Calculated properties

W at the Σ7 (321)[-111] symmetric tilt grain boundary in fcc Rh, substituting for Rh 2.4 Å from the boundary plane, one solute atom per 0.81 nm² by r2SCAN meta-GGA (remark: this method missed its lab check) -> segregation energy from a substitutional site in bulk Rh (negative if bound) 0.24 eV